Calculated properties

Task: estimate the PBEsol on HSE06 geometries result for a Ta_Zr-V_O pair in monoclinic ZrO2 (charge 0, spin 1/2, on the O site with 4 Zr at a mean 2.21 Å, about C1 symmetry, nucleus: Zr with 7 O at 2.05 to 2.27 Å, 3.42 Å from the atom with the most spin) (remark: hardly checked against measurements for such a metal; the isotropic part is numerically unsure by about 3 MHz; the isotropic part lacks core polarization).
Answer: isotropic component of the ⁹¹Zr hyperfine tensor -7.69 MHz